Relaxed structures from a DFT study of the reaction Al(CH3)2* → AlCH3* + CH3* (decomposition of an adsorbed fragment; the group's CH3 moves to a surface Ge atom that is three or more bonds from its site, and its Al atom bonds to a surface Ge atom that is two bonds from its site) at the two atoms of one dimer (Ge-Al(CH3)2 and Ge-CH3) on otherwise clean Ge(001)-2×1

They can include metastable forms and reference structures, such as a clean host or a free molecule. Learned potentials proposed many of the starting structures, and made any amorphous part.

A slab (AlC3Ge112H41), relaxed in r2SCAN+rVV10 with the first 64 atoms held:
157
Lattice="16.001 0 0 0 16.001 0 0 0 25" pbc="T T F"
H 2 0.829 6
H 6 0.829 6
H 10.001 0.829 6
H 14.001 0.829 6
H 2 3.171 6
H 6 3.171 6
H 10.001 3.171 6
H 14.001 3.171 6
H 2 4.829 6
H 6 4.829 6
H 10.001 4.829 6
H 14.001 4.829 6
H 2 7.171 6
H 6 7.171 6
H 10.001 7.171 6
H 14.001 7.171 6
H 2 8.83 6
H 6 8.83 6
H 10.001 8.83 6
H 14.001 8.83 6
H 2 11.172 6
H 6 11.172 6
H 10.001 11.172 6
H 14.001 11.172 6
H 2 12.83 6
H 6 12.83 6
H 10.001 12.83 6
H 14.001 12.83 6
H 2 15.172 6
H 6 15.172 6
H 10.001 15.172 6
H 14.001 15.172 6
Ge 2 2 7
Ge 6 2 7
Ge 10.001 2 7
Ge 14.001 2 7
Ge 2 6 7
Ge 6 6 7
Ge 10.001 6 7
Ge 14.001 6 7
Ge 2 10.001 7
Ge 6 10.001 7
Ge 10.001 10.001 7
Ge 14.001 10.001 7
Ge 2 14.001 7
Ge 6 14.001 7
Ge 10.001 14.001 7
Ge 14.001 14.001 7
Ge 0 2 8.414
Ge 4 2 8.414
Ge 8.001 2 8.414
Ge 12.001 2 8.414
Ge 0 6 8.414
Ge 4 6 8.414
Ge 8.001 6 8.414
Ge 12.001 6 8.414
Ge 0 10.001 8.414
Ge 4 10.001 8.414
Ge 8.001 10.001 8.414
Ge 12.001 10.001 8.414
Ge 0 14.001 8.414
Ge 4 14.001 8.414
Ge 8.001 14.001 8.414
Ge 12.001 14.001 8.414
Ge 4.064 0 9.823
Ge 7.989 0 9.825
Ge 12.063 0 9.824
Ge 15.986 0 9.827
Ge 4.017 4 9.825
Ge 7.944 3.999 9.825
Ge 12.017 3.997 9.821
Ge 15.939 4.001 9.826
Ge 4.066 8 9.823
Ge 7.98 8.001 9.82
Ge 12.053 8.001 9.818
Ge 15.987 8.001 9.827
Ge 4.017 12 9.825
Ge 7.943 12.002 9.824
Ge 12.013 12.003 9.822
Ge 15.936 12 9.825
Ge 2.033 0.003 11.145
Ge 10.035 0 11.148
Ge 1.97 4.001 11.144
Ge 9.98 4 11.143
Ge 2.033 8.002 11.144
Ge 10.024 8 11.135
Ge 1.968 12.003 11.142
Ge 9.976 11.996 11.146
Ge 6.03 0.001 11.329
Ge 14.027 0 11.334
Ge 5.974 4.005 11.329
Ge 13.969 4.001 11.332
Ge 6.027 8 11.332
Ge 14.018 8.001 11.322
Ge 5.975 11.997 11.329
Ge 13.966 12.002 11.332
Ge 1.999 2.002 12.536
Ge 9.996 2 12.536
Ge 2.001 6.002 12.534
Ge 9.965 5.999 12.503
Ge 1.996 10.004 12.532
Ge 9.958 9.998 12.511
Ge 1.997 14.002 12.532
Ge 9.994 13.999 12.534
Ge 5.997 2.002 12.786
Ge 13.997 2.002 12.796
Ge 6.023 5.996 12.794
Ge 14 6.01 12.792
Ge 6.023 10.004 12.793
Ge 13.994 9.993 12.79
Ge 5.997 14 12.786
Ge 13.994 14 12.799
Ge 3.914 1.876 14.128
Ge 11.91 1.856 14.137
Ge 0.086 2.131 14.131
Ge 8.079 2.127 14.13
Ge 0.092 5.874 14.136
Ge 8.125 5.943 14.099
Ge 11.876 6.049 14.087
Ge 3.927 6.13 14.117
Ge 3.924 9.882 14.11
Ge 8.118 10.049 14.113
Ge 11.871 9.954 14.09
Ge 0.086 10.13 14.136
Ge 0.085 13.873 14.129
Ge 8.079 13.87 14.128
Ge 3.912 14.134 14.126
Ge 11.904 14.143 14.137
Ge 0.987 0.001 14.916
Ge 3.021 4.008 14.919
Ge 10.948 3.954 14.917
Ge 0.998 8.004 14.929
Ge 3.017 12.002 14.913
Ge 10.94 12.046 14.923
Ge 8.976 15.999 14.92
Ge 8.589 7.987 15.396
Ge 11.105 8 15.402
Ge 3.377 0.003 15.74
Ge 0.627 4 15.747
Ge 8.576 4.035 15.699
Ge 3.403 8.009 15.721
Ge 0.625 12.005 15.743
Ge 8.566 11.966 15.706
Ge 11.369 0 15.752
H 5.934 5.696 16.915
H 12.979 8.066 17.133
C 11.894 8.004 17.205
Al 7.094 7.939 17.385
H 11.617 7.086 17.724
H 6.294 10.337 17.678
C 6.244 6.237 17.814
H 11.518 8.862 17.762
H 6.93 5.572 18.349
C 6.75 9.598 18.344
H 5.362 6.389 18.441
H 7.67 10.059 18.714
H 6.074 9.45 19.189

A slab (AlC3Ge112H41), relaxed in r2SCAN+rVV10 with the first 64 atoms held:
157
Lattice="16.001 0 0 0 16.001 0 0 0 25" pbc="T T F"
H 2 0.829 6
H 6 0.829 6
H 10.001 0.829 6
H 14.001 0.829 6
H 2 3.171 6
H 6 3.171 6
H 10.001 3.171 6
H 14.001 3.171 6
H 2 4.829 6
H 6 4.829 6
H 10.001 4.829 6
H 14.001 4.829 6
H 2 7.171 6
H 6 7.171 6
H 10.001 7.171 6
H 14.001 7.171 6
H 2 8.83 6
H 6 8.83 6
H 10.001 8.83 6
H 14.001 8.83 6
H 2 11.172 6
H 6 11.172 6
H 10.001 11.172 6
H 14.001 11.172 6
H 2 12.83 6
H 6 12.83 6
H 10.001 12.83 6
H 14.001 12.83 6
H 2 15.172 6
H 6 15.172 6
H 10.001 15.172 6
H 14.001 15.172 6
Ge 2 2 7
Ge 6 2 7
Ge 10.001 2 7
Ge 14.001 2 7
Ge 2 6 7
Ge 6 6 7
Ge 10.001 6 7
Ge 14.001 6 7
Ge 2 10.001 7
Ge 6 10.001 7
Ge 10.001 10.001 7
Ge 14.001 10.001 7
Ge 2 14.001 7
Ge 6 14.001 7
Ge 10.001 14.001 7
Ge 14.001 14.001 7
Ge 0 2 8.414
Ge 4 2 8.414
Ge 8.001 2 8.414
Ge 12.001 2 8.414
Ge 0 6 8.414
Ge 4 6 8.414
Ge 8.001 6 8.414
Ge 12.001 6 8.414
Ge 0 10.001 8.414
Ge 4 10.001 8.414
Ge 8.001 10.001 8.414
Ge 12.001 10.001 8.414
Ge 0 14.001 8.414
Ge 4 14.001 8.414
Ge 8.001 14.001 8.414
Ge 12.001 14.001 8.414
Ge 4.015 0 9.827
Ge 7.939 0 9.825
Ge 12.013 -0.001 9.827
Ge 15.937 0 9.824
Ge 4.062 4 9.825
Ge 7.989 3.998 9.822
Ge 12.061 3.999 9.826
Ge 15.984 4 9.825
Ge 4.012 7.999 9.823
Ge 7.951 8 9.821
Ge 12.02 8 9.824
Ge 15.934 8 9.823
Ge 4.06 12.001 9.822
Ge 7.988 12.004 9.82
Ge 12.061 12.001 9.825
Ge 15.982 12.003 9.822
Ge 1.968 0.003 11.145
Ge 2.03 4.003 11.143
Ge 10.026 4.005 11.146
Ge 1.965 8.002 11.141
Ge 9.977 7.997 11.147
Ge 2.026 12.009 11.137
Ge 10.025 12.001 11.145
Ge 9.967 -0.001 11.152
Ge 5.974 -0.001 11.332
Ge 13.972 0 11.331
Ge 6.034 3.995 11.327
Ge 14.029 4.005 11.333
Ge 5.979 7.998 11.314
Ge 13.973 7.999 11.336
Ge 6.032 12.004 11.322
Ge 14.029 11.996 11.331
Ge 2.003 2.004 12.534
Ge 10.008 2.003 12.535
Ge 1.999 6.002 12.533
Ge 10.043 5.996 12.523
Ge 1.997 10.009 12.518
Ge 10.063 10.004 12.516
Ge 2.003 14.004 12.535
Ge 10.006 13.998 12.541
Ge 6.006 1.999 12.797
Ge 14.005 2.002 12.791
Ge 5.994 6.003 12.779
Ge 13.987 5.998 12.803
Ge 5.997 9.996 12.77
Ge 13.991 10.002 12.799
Ge 6.005 13.997 12.792
Ge 14.005 13.998 12.789
Ge 0.091 1.872 14.13
Ge 8.096 1.85 14.134
Ge 3.915 2.128 14.129
Ge 11.92 2.128 14.132
Ge 3.91 5.868 14.123
Ge 11.889 5.92 14.124
Ge 8.107 6.041 14.08
Ge 0.085 6.131 14.128
Ge 0.09 9.868 14.122
Ge 8.115 9.91 14.064
Ge 3.905 10.127 14.098
Ge 11.897 10.085 14.126
Ge 3.919 13.868 14.129
Ge 11.923 13.867 14.133
Ge 0.09 14.127 14.13
Ge 8.091 14.126 14.137
Ge 0.989 4.003 14.918
Ge 9.043 3.952 14.931
Ge 3.018 8.001 14.919
Ge 0.991 11.995 14.913
Ge 9.031 12.012 14.921
Ge 3.016 15.998 14.915
Ge 11.023 15.996 14.919
Ge 11.364 8.005 15.325
Ge 8.86 7.933 15.46
Ge 0.627 -0.001 15.741
Ge 3.382 4.001 15.743
Ge 11.423 4.018 15.727
Ge 0.623 8.002 15.747
Ge 3.387 11.988 15.73
Ge 11.417 11.979 15.726
Ge 8.631 15.989 15.749
H 5.323 7.715 16.557
H 13.141 8.04 17.143
Al 7.441 9.072 17.086
H 4.893 9.355 17.105
C 12.051 8.016 17.171
C 5.576 8.514 17.259
H 11.725 7.117 17.694
H 11.687 8.899 17.695
H 9.246 10.738 17.941
H 7.624 11.431 18.073
C 8.203 10.507 18.167
H 5.393 8.135 18.271
H 8.154 10.221 19.224

A slab (AlC3Ge112H41), relaxed in r2SCAN+rVV10 with the first 64 atoms held:
157
Lattice="16.001 0 0 0 16.001 0 0 0 25" pbc="T T F"
H 2 0.829 6
H 6 0.829 6
H 10.001 0.829 6
H 14.001 0.829 6
H 2 3.171 6
H 6 3.171 6
H 10.001 3.171 6
H 14.001 3.171 6
H 2 4.829 6
H 6 4.829 6
H 10.001 4.829 6
H 14.001 4.829 6
H 2 7.171 6
H 6 7.171 6
H 10.001 7.171 6
H 14.001 7.171 6
H 2 8.83 6
H 6 8.83 6
H 10.001 8.83 6
H 14.001 8.83 6
H 2 11.172 6
H 6 11.172 6
H 10.001 11.172 6
H 14.001 11.172 6
H 2 12.83 6
H 6 12.83 6
H 10.001 12.83 6
H 14.001 12.83 6
H 2 15.172 6
H 6 15.172 6
H 10.001 15.172 6
H 14.001 15.172 6
Ge 2 2 7
Ge 6 2 7
Ge 10.001 2 7
Ge 14.001 2 7
Ge 2 6 7
Ge 6 6 7
Ge 10.001 6 7
Ge 14.001 6 7
Ge 2 10.001 7
Ge 6 10.001 7
Ge 10.001 10.001 7
Ge 14.001 10.001 7
Ge 2 14.001 7
Ge 6 14.001 7
Ge 10.001 14.001 7
Ge 14.001 14.001 7
Ge 0 2 8.414
Ge 4 2 8.414
Ge 8.001 2 8.414
Ge 12.001 2 8.414
Ge 0 6 8.414
Ge 4 6 8.414
Ge 8.001 6 8.414
Ge 12.001 6 8.414
Ge 0 10.001 8.414
Ge 4 10.001 8.414
Ge 8.001 10.001 8.414
Ge 12.001 10.001 8.414
Ge 0 14.001 8.414
Ge 4 14.001 8.414
Ge 8.001 14.001 8.414
Ge 12.001 14.001 8.414
Ge 4.015 0 9.827
Ge 7.94 0 9.825
Ge 12.012 -0.001 9.827
Ge 15.937 0 9.824
Ge 4.063 4 9.825
Ge 7.989 3.998 9.822
Ge 12.061 3.999 9.826
Ge 15.984 4 9.825
Ge 4.012 7.999 9.823
Ge 7.951 8 9.821
Ge 12.02 8 9.823
Ge 15.934 8 9.823
Ge 4.06 12.001 9.822
Ge 7.987 12.004 9.82
Ge 12.06 12.001 9.825
Ge 15.981 12.003 9.822
Ge 1.968 0.002 11.145
Ge 2.03 4.002 11.143
Ge 10.026 4.005 11.146
Ge 1.965 8.001 11.14
Ge 9.978 7.998 11.146
Ge 2.025 12.007 11.137
Ge 10.024 12.001 11.144
Ge 9.967 -0.001 11.153
Ge 5.974 -0.001 11.332
Ge 13.971 0 11.332
Ge 6.034 3.995 11.327
Ge 14.029 4.005 11.333
Ge 5.979 7.997 11.314
Ge 13.973 7.999 11.336
Ge 6.031 12.004 11.322
Ge 14.029 11.996 11.331
Ge 2.003 2.003 12.533
Ge 10.007 2.003 12.537
Ge 2 6.002 12.533
Ge 10.043 5.997 12.522
Ge 1.997 10.008 12.518
Ge 10.063 10.005 12.516
Ge 2.001 14.002 12.534
Ge 10.003 13.997 12.541
Ge 6.006 1.999 12.797
Ge 14.004 2.002 12.791
Ge 5.994 6.003 12.78
Ge 13.987 5.998 12.802
Ge 5.996 9.995 12.77
Ge 13.991 10.003 12.799
Ge 6.005 13.997 12.792
Ge 14.003 13.998 12.789
Ge 8.094 1.849 14.137
Ge 0.091 1.873 14.128
Ge 3.916 2.13 14.129
Ge 11.92 2.128 14.134
Ge 3.91 5.87 14.123
Ge 11.89 5.92 14.123
Ge 8.108 6.039 14.079
Ge 0.085 6.133 14.127
Ge 0.09 9.869 14.122
Ge 8.113 9.906 14.065
Ge 3.904 10.128 14.099
Ge 11.897 10.085 14.126
Ge 3.917 13.87 14.127
Ge 11.921 13.866 14.133
Ge 0.089 14.128 14.129
Ge 8.089 14.123 14.138
Ge 3.017 -0.001 14.915
Ge 9.043 3.949 14.933
Ge 0.99 4.005 14.915
Ge 3.017 8.003 14.92
Ge 0.991 11.997 14.913
Ge 9.029 12.008 14.922
Ge 11.022 15.996 14.919
Ge 11.365 8.004 15.323
Ge 8.862 7.932 15.459
Ge 0.627 0.001 15.739
Ge 3.382 4.003 15.741
Ge 11.423 4.018 15.728
Ge 0.622 8.003 15.748
Ge 3.386 11.991 15.729
Ge 11.415 11.978 15.726
Ge 8.63 15.987 15.751
H 5.33 7.764 16.503
H 13.139 8.03 17.146
Al 7.455 9.076 17.088
H 4.905 9.378 17.128
C 12.048 8.013 17.17
C 5.585 8.528 17.243
H 11.715 7.118 17.695
H 11.69 8.9 17.693
H 9.273 10.726 17.946
H 7.653 11.412 18.133
H 5.401 8.101 18.235
C 8.236 10.487 18.188
H 8.212 10.17 19.237

A slab (AlC3Ge112H43), relaxed in r2SCAN+rVV10 with the first 64 atoms held:
159
Lattice="16.001 0 0 0 16.001 0 0 0 25" pbc="T T F"
H 2 0.829 6
H 6 0.829 6
H 10.001 0.829 6
H 14.001 0.829 6
H 2 3.171 6
H 6 3.171 6
H 10.001 3.171 6
H 14.001 3.171 6
H 2 4.829 6
H 6 4.829 6
H 10.001 4.829 6
H 14.001 4.829 6
H 2 7.171 6
H 6 7.171 6
H 10.001 7.171 6
H 14.001 7.171 6
H 2 8.83 6
H 6 8.83 6
H 10.001 8.83 6
H 14.001 8.83 6
H 2 11.172 6
H 6 11.172 6
H 10.001 11.172 6
H 14.001 11.172 6
H 2 12.83 6
H 6 12.83 6
H 10.001 12.83 6
H 14.001 12.83 6
H 2 15.172 6
H 6 15.172 6
H 10.001 15.172 6
H 14.001 15.172 6
Ge 2 2 7
Ge 6 2 7
Ge 10.001 2 7
Ge 14.001 2 7
Ge 2 6 7
Ge 6 6 7
Ge 10.001 6 7
Ge 14.001 6 7
Ge 2 10.001 7
Ge 6 10.001 7
Ge 10.001 10.001 7
Ge 14.001 10.001 7
Ge 2 14.001 7
Ge 6 14.001 7
Ge 10.001 14.001 7
Ge 14.001 14.001 7
Ge 0 2 8.414
Ge 4 2 8.414
Ge 8.001 2 8.414
Ge 12.001 2 8.414
Ge 0 6 8.414
Ge 4 6 8.414
Ge 8.001 6 8.414
Ge 12.001 6 8.414
Ge 0 10.001 8.414
Ge 4 10.001 8.414
Ge 8.001 10.001 8.414
Ge 12.001 10.001 8.414
Ge 0 14.001 8.414
Ge 4 14.001 8.414
Ge 8.001 14.001 8.414
Ge 12.001 14.001 8.414
Ge 4.024 0.003 9.837
Ge 7.945 0.001 9.831
Ge 12.006 0.002 9.832
Ge 15.943 -0.001 9.824
Ge 4.055 3.993 9.819
Ge 7.976 3.997 9.818
Ge 12.057 3.99 9.807
Ge 15.994 3.997 9.821
Ge 4.021 8.005 9.819
Ge 7.948 8.003 9.82
Ge 12.029 8.012 9.809
Ge 15.96 8.003 9.818
Ge 4.058 12 9.83
Ge 7.981 12.002 9.829
Ge 12.035 11.997 9.836
Ge 15.973 12.004 9.824
Ge 10.028 3.983 11.116
Ge 1.984 8 11.145
Ge 9.992 8.033 11.12
Ge 2.016 12.004 11.139
Ge 1.97 0.001 11.153
Ge 9.967 0.016 11.174
Ge 2.03 4.007 11.15
Ge 10.004 11.987 11.18
Ge 6.016 3.992 11.322
Ge 14.027 3.991 11.303
Ge 5.978 8.003 11.32
Ge 13.992 8.016 11.307
Ge 6.032 11.993 11.344
Ge 14.011 11.998 11.331
Ge 13.974 15.993 11.326
Ge 5.988 0.012 11.356
Ge 10.087 6.008 12.411
Ge 2.005 2.005 12.54
Ge 2.063 6 12.527
Ge 2.024 10.011 12.506
Ge 2.003 13.998 12.54
Ge 9.996 14.005 12.549
Ge 9.95 2.023 12.553
Ge 9.992 9.986 12.573
Ge 14.015 6 12.734
Ge 6.03 2.017 12.832
Ge 14.012 1.998 12.774
Ge 5.982 5.998 12.758
Ge 5.972 9.988 12.813
Ge 13.951 10.001 12.795
Ge 6.006 13.998 12.802
Ge 13.997 13.997 12.798
Ge 8.175 5.983 13.87
Ge 11.915 6.018 14.019
Ge 0.087 1.854 14.136
Ge 11.906 2.029 14.078
Ge 3.92 2.132 14.135
Ge 3.91 5.927 14.146
Ge 0.105 6.026 14.056
Ge 0.082 9.975 14.059
Ge 3.864 10.089 14.111
Ge 11.857 10.066 14.147
Ge 3.917 13.874 14.137
Ge 11.913 13.851 14.148
Ge 0.087 14.139 14.136
Ge 8.121 1.959 14.204
Ge 8.061 9.886 14.182
Ge 8.093 14.123 14.15
Ge 3.019 0.004 14.926
Ge 1.038 3.953 14.934
Ge 1.04 12.042 14.936
Ge 10.964 15.954 14.943
Ge 9.026 12.006 14.973
Ge 11.227 4.051 15.292
Ge 0.831 8.002 15.313
Ge 3.327 8.021 15.325
Ge 11.291 7.982 15.327
Ge 8.736 4.078 15.4
Ge 8.785 7.846 15.439
Ge 3.414 4.013 15.732
Ge 3.421 11.982 15.728
Ge 11.414 11.97 15.743
Ge 8.594 0.014 15.758
Ge 0.623 15.997 15.751
H 11.822 4.055 16.714
H 0.244 7.996 16.738
Al 7.848 5.95 16.768
H 13.11 7.927 17.108
C 12.02 7.903 17.154
C 3.878 8.164 17.21
H 4.958 8.306 17.258
H 5.425 5.559 17.439
H 11.701 6.982 17.643
H 11.667 8.76 17.727
H 3.387 9.031 17.652
H 3.606 7.266 17.763
C 6.341 5.799 17.988
H 6.159 6.698 18.579
H 6.529 4.965 18.669

A slab (AlC3Ge112H41), relaxed in r2SCAN+rVV10 with the first 64 atoms held:
157
Lattice="16.001 0 0 0 16.001 0 0 0 25" pbc="T T F"
H 2 0.829 6
H 6 0.829 6
H 10.001 0.829 6
H 14.001 0.829 6
H 2 3.171 6
H 6 3.171 6
H 10.001 3.171 6
H 14.001 3.171 6
H 2 4.829 6
H 6 4.829 6
H 10.001 4.829 6
H 14.001 4.829 6
H 2 7.171 6
H 6 7.171 6
H 10.001 7.171 6
H 14.001 7.171 6
H 2 8.83 6
H 6 8.83 6
H 10.001 8.83 6
H 14.001 8.83 6
H 2 11.172 6
H 6 11.172 6
H 10.001 11.172 6
H 14.001 11.172 6
H 2 12.83 6
H 6 12.83 6
H 10.001 12.83 6
H 14.001 12.83 6
H 2 15.172 6
H 6 15.172 6
H 10.001 15.172 6
H 14.001 15.172 6
Ge 2 2 7
Ge 6 2 7
Ge 10.001 2 7
Ge 14.001 2 7
Ge 2 6 7
Ge 6 6 7
Ge 10.001 6 7
Ge 14.001 6 7
Ge 2 10.001 7
Ge 6 10.001 7
Ge 10.001 10.001 7
Ge 14.001 10.001 7
Ge 2 14.001 7
Ge 6 14.001 7
Ge 10.001 14.001 7
Ge 14.001 14.001 7
Ge 0 2 8.414
Ge 4 2 8.414
Ge 8.001 2 8.414
Ge 12.001 2 8.414
Ge 0 6 8.414
Ge 4 6 8.414
Ge 8.001 6 8.414
Ge 12.001 6 8.414
Ge 0 10.001 8.414
Ge 4 10.001 8.414
Ge 8.001 10.001 8.414
Ge 12.001 10.001 8.414
Ge 0 14.001 8.414
Ge 4 14.001 8.414
Ge 8.001 14.001 8.414
Ge 12.001 14.001 8.414
Ge 4.025 0.002 9.836
Ge 7.946 0.002 9.832
Ge 12.004 0.003 9.833
Ge 15.942 -0.001 9.822
Ge 4.054 3.994 9.82
Ge 7.977 3.997 9.819
Ge 12.057 3.99 9.809
Ge 15.995 3.998 9.822
Ge 4.02 8.005 9.819
Ge 7.949 8.002 9.821
Ge 12.028 8.012 9.809
Ge 15.959 8.003 9.818
Ge 4.057 11.998 9.831
Ge 7.98 12.002 9.826
Ge 12.034 11.997 9.835
Ge 15.973 12.003 9.825
Ge 1.971 0.002 11.148
Ge 10.029 3.976 11.122
Ge 1.982 8.001 11.148
Ge 9.993 8.031 11.124
Ge 2.014 12.004 11.144
Ge 9.967 0.015 11.18
Ge 2.029 4.01 11.156
Ge 10.002 11.985 11.177
Ge 6.017 3.989 11.322
Ge 14.026 3.988 11.302
Ge 5.977 8.005 11.319
Ge 13.989 8.018 11.306
Ge 6.033 11.994 11.342
Ge 14.01 12 11.329
Ge 13.972 15.99 11.323
Ge 5.988 0.01 11.355
Ge 10.083 6 12.417
Ge 2.004 2.002 12.536
Ge 2.074 6.01 12.54
Ge 2.032 10.005 12.516
Ge 2.002 14.003 12.538
Ge 9.995 13.999 12.549
Ge 9.937 2.025 12.569
Ge 9.99 9.986 12.572
Ge 14.014 5.999 12.729
Ge 6.025 2.014 12.833
Ge 14.016 1.995 12.772
Ge 5.983 5.997 12.753
Ge 5.979 9.99 12.811
Ge 13.944 10.002 12.792
Ge 6.007 13.997 12.802
Ge 13.995 13.997 12.797
Ge 8.168 5.99 13.873
Ge 11.925 6.017 14.026
Ge 0.089 1.851 14.133
Ge 11.917 2.029 14.086
Ge 3.917 2.13 14.133
Ge 0.092 6.037 14.063
Ge 0.067 9.965 14.067
Ge 3.878 10.095 14.114
Ge 11.853 10.071 14.146
Ge 11.911 13.848 14.145
Ge 3.917 13.873 14.135
Ge 0.085 14.14 14.132
Ge 8.105 1.948 14.219
Ge 3.924 5.923 14.153
Ge 8.062 9.883 14.186
Ge 8.092 14.123 14.151
Ge 3.017 0.002 14.924
Ge 1.031 3.956 14.919
Ge 1.032 12.038 14.922
Ge 10.968 15.954 14.939
Ge 9.026 12.005 14.973
Ge 11.222 4.047 15.309
Ge 0.832 8.002 15.337
Ge 3.357 8.022 15.325
Ge 11.293 7.985 15.326
Ge 8.718 4.076 15.401
Ge 8.786 7.844 15.448
Ge 3.405 4.01 15.73
Ge 3.411 11.986 15.726
Ge 11.414 11.972 15.745
Ge 8.598 0.005 15.765
Ge 0.622 15.995 15.75
Al 7.84 5.947 16.781
H 13.118 7.937 17.1
C 12.029 7.907 17.15
C 3.921 8.173 17.205
H 5.001 8.31 17.245
H 5.425 5.575 17.488
H 11.716 6.983 17.635
H 3.436 9.046 17.642
H 11.673 8.761 17.727
H 3.647 7.281 17.766
C 6.35 5.805 18.024
H 6.187 6.705 18.619
H 6.542 4.968 18.701

A slab (AlC3Ge112H41), relaxed in r2SCAN+rVV10 with the first 64 atoms held:
157
Lattice="16.001 0 0 0 16.001 0 0 0 25" pbc="T T F"
H 2 0.829 6
H 6 0.829 6
H 10.001 0.829 6
H 14.001 0.829 6
H 2 3.171 6
H 6 3.171 6
H 10.001 3.171 6
H 14.001 3.171 6
H 2 4.829 6
H 6 4.829 6
H 10.001 4.829 6
H 14.001 4.829 6
H 2 7.171 6
H 6 7.171 6
H 10.001 7.171 6
H 14.001 7.171 6
H 2 8.83 6
H 6 8.83 6
H 10.001 8.83 6
H 14.001 8.83 6
H 2 11.172 6
H 6 11.172 6
H 10.001 11.172 6
H 14.001 11.172 6
H 2 12.83 6
H 6 12.83 6
H 10.001 12.83 6
H 14.001 12.83 6
H 2 15.172 6
H 6 15.172 6
H 10.001 15.172 6
H 14.001 15.172 6
Ge 2 2 7
Ge 6 2 7
Ge 10.001 2 7
Ge 14.001 2 7
Ge 2 6 7
Ge 6 6 7
Ge 10.001 6 7
Ge 14.001 6 7
Ge 2 10.001 7
Ge 6 10.001 7
Ge 10.001 10.001 7
Ge 14.001 10.001 7
Ge 2 14.001 7
Ge 6 14.001 7
Ge 10.001 14.001 7
Ge 14.001 14.001 7
Ge 0 2 8.414
Ge 4 2 8.414
Ge 8.001 2 8.414
Ge 12.001 2 8.414
Ge 0 6 8.414
Ge 4 6 8.414
Ge 8.001 6 8.414
Ge 12.001 6 8.414
Ge 0 10.001 8.414
Ge 4 10.001 8.414
Ge 8.001 10.001 8.414
Ge 12.001 10.001 8.414
Ge 0 14.001 8.414
Ge 4 14.001 8.414
Ge 8.001 14.001 8.414
Ge 12.001 14.001 8.414
Ge 7.955 0.003 9.841
Ge 4.058 4.002 9.826
Ge 7.96 4.002 9.816
Ge 12.031 4.005 9.829
Ge 15.981 4.001 9.823
Ge 4.018 7.997 9.816
Ge 7.962 7.994 9.83
Ge 12.038 7.989 9.807
Ge 15.953 8.002 9.816
Ge 4.06 12.006 9.818
Ge 7.989 12.008 9.825
Ge 12.06 12.01 9.82
Ge 15.982 12.002 9.828
Ge 4.029 15.996 9.833
Ge 12 15.996 9.835
Ge 15.944 15.998 9.817
Ge 1.972 -0.002 11.138
Ge 2.023 4.002 11.145
Ge 9.985 4.022 11.149
Ge 1.977 8.006 11.142
Ge 10.021 8.001 11.138
Ge 2.032 12.004 11.141
Ge 10.034 12.035 11.142
Ge 9.978 15.971 11.205
Ge 6.02 4.001 11.344
Ge 14.009 4.004 11.315
Ge 5.974 8 11.309
Ge 13.99 8.02 11.309
Ge 6.02 12.018 11.317
Ge 14.023 11.996 11.33
Ge 13.973 15.974 11.311
Ge 5.986 15.981 11.354
Ge 1.994 1.998 12.527
Ge 9.915 2.029 12.528
Ge 1.993 6.005 12.53
Ge 9.929 6.007 12.55
Ge 2.01 10.005 12.534
Ge 10.107 10.018 12.45
Ge 1.986 14.004 12.532
Ge 9.93 13.975 12.63
Ge 14.036 1.987 12.742
Ge 6.004 10.005 12.737
Ge 5.991 1.989 12.797
Ge 5.983 6.023 12.795
Ge 14.022 6.011 12.755
Ge 13.979 9.999 12.795
Ge 6.023 13.98 12.84
Ge 13.969 13.993 12.798
Ge 8.176 10.001 13.879
Ge 0.087 1.863 14.129
Ge 8.067 1.881 14.14
Ge 11.943 1.918 14.064
Ge 3.9 2.126 14.124
Ge 3.898 5.884 14.127
Ge 0.084 6.142 14.129
Ge 11.92 6.087 14.058
Ge 0.079 9.873 14.109
Ge 3.934 10.144 14.122
Ge 11.884 10.113 14.11
Ge 3.903 13.873 14.12
Ge 0.065 14.13 14.119
Ge 8.056 6.093 14.159
Ge 11.901 13.765 14.171
Ge 8.08 13.975 14.266
Ge 0.971 4.003 14.908
Ge 11.068 3.994 14.919
Ge 3.016 8.022 14.913
Ge 0.967 12.001 14.901
Ge 10.9 15.858 14.914
Ge 3.003 15.996 14.916
Ge 8.581 3.983 15.325
Ge 11.229 8.086 15.325
Ge 8.812 11.876 15.444
Ge 8.73 8.108 15.464
Ge 3.361 4.003 15.73
Ge 0.622 8.019 15.738
Ge 3.351 12.011 15.726
Ge 0.609 15.991 15.742
Ge 8.55 15.984 15.734
Ge 11.376 11.912 15.788
Al 7.652 10.044 16.636
C 11.996 7.999 17.138
H 13.084 7.966 17.073
H 5.371 9.002 17.078
C 8.209 3.998 17.255
H 7.128 3.99 17.394
C 5.947 9.801 17.554
H 5.338 10.707 17.574
H 8.638 3.115 17.725
H 8.622 4.9 17.706
H 11.635 7.111 17.657
H 11.697 8.89 17.69
H 6.135 9.494 18.587
